{"formula": "monoclinic hafnium platinum selenide HfPtSe4", "sg": "C2/m", "xc": "r2SCAN+rVV10", "average distance from the Hf site to its 6 nearest neighbors [angstrom]": 2.660}
{"formula": "Sn3HfO8", "sg": "C2/m", "xc": "PBE", "average distance from the Hf site to its 6 nearest neighbors [angstrom]": 2.092}
{"formula": "monoclinic HfSSe", "sg": "Cm", "xc": "PBEsol", "average distance from the Hf site to its 6 nearest neighbors [angstrom]": 2.592}
{"formula": "monoclinic WHfSi2O8", "sg": "Pm", "xc": "PBE", "average distance from the Hf site to its 6 nearest neighbors [angstrom]": 2.066}
{"formula": "rhombohedral lead iron hafnium oxide PbFe2HfO6", "sg": "R3", "xc": "PBEsol", "remark": "doubtful", "average distance from the Hf site to its 6 nearest neighbors [angstrom]": 2.093}
{"formula": "Hf3SiO8", "sg": "P2/m", "xc": "PBEsol", "average distance from the Hf site to its 6 nearest neighbors [angstrom]": 2.063}
{"formula": "Ca2HfTeO6", "sg": "C2/m", "xc": "PBE", "average distance from the Hf site to its 6 nearest neighbors [angstrom]": 2.090}